First-principles data

clean W(110) vs. a-Si3N4 bearing 4.3 NH2/nm² and 4.3 NH/nm², initial uptake of MoF6 after the inhibitor acetic acid (100 Pa; a full layer wherever it stays), precursor partial pressure 10 Pa / transition-state theory on optB88-vdW//r2SCAN+rVV10 (no better than guessing on published processes) (remark: r2SCAN+rVV10 missed its lab check on sticking probabilities; first steps on ideal surfaces, not a film's selectivity; one patch of a glass that a learned potential made; the limits are for a further step that takes 1 s or no time; the slab has a lower form; this approach missed its lab check on selectivity; uptake on W(110) may be too low) / lower bound on log10 of the ratio of uptake rates, W(110) to Si3N4, at 250 °C: -17.9 / lower bound on log10 of the ratio of uptake rates, W(110) to Si3N4, at 400 °C: -13.7 / upper limit of log10 of the uptake rate on W(110) over that on Si3N4 at 250 °C: 8.2 / upper limit of log10 of the uptake rate on W(110) over that on Si3N4 at 400 °C: 8.5